[DFT (PBEsol)] trigonal HfCuZn [P31m, No. 157]: density of states within about 0.4 eV of the Fermi energy = 0.620 states/eV per atom
[DFT (r2SCAN)] monoclinic Mg5VO6 [C2/m, No. 12], neutral vacancy on the magnesium sublattice (v_Mg) (site 1 of 3), supercell size: 36 atoms: net spin magnetization integrated over the cell = 7 Bohr magnetons, largest local spin magnetic moment μ_spin = 2.008 Bohr magnetons
[DFT (LDA)] hexagonal Ti4GaGeN2(11-20) surface [P-6m2, No. 187], 4.5 Å thick film: density of states within about 0.2 eV of the Fermi energy = 0.784 states/eV per atom
[DFT (LDA)] hexagonal BaPt2In [P6_3/mmc, No. 194], strontium-on-barium substitution (Sr_Ba), 1 of 8 replaced (remark: doubtful: it includes the strain energy of another functional's geometry): energy of substitution = 0.03 eV